Computed values

DFT-PBEsol gives triclinic IrPd2Ge4 (space group P-1) (uniaxial strain ε = +1% along [001]) (remark: doubtful: it relaxed to a cell whose proportions differ from the given one's by over 8%) a DOS within ~0.2 eV of EF of 0.297 states/eV per atom, a strain energy of 0.951 meV per atom and a tension-positive uniaxial stress of 1.937 GPa.
DFT-PBEsol predicts that rhombohedral Lu2TeS (space group R3m) has a DOS within ~0.2 eV of EF of 0.153 states/eV per atom, an average Fermi velocity of 3.707 10⁵ m/s, a Hill shear modulus of 54.10 GPa, a Hill-averaged Young's modulus of 135.1 GPa, an energy difference ΔE with respect to the R-3m phase of -39.37 meV per atom and a Poisson's ratio νH in the Hill approximation of 0.249.
DFT-PBEsol gives tetragonal PdCu2Si (space group I-4m2) a DOS within ~0.2 eV of EF of 0.405 states/eV per atom and an energy difference ΔE with respect to the I4/mmm phase of -0.67 meV per atom.
TM predicts that orthorhombic Hf2FeSi (space group Pmmn) has a DOS within ~0.2 eV of EF of 0.802 states/eV per atom, a spin polarization around the Fermi energy of -11.50 % and a largest local spin magnetic moment μ_spin of 0.951 μB.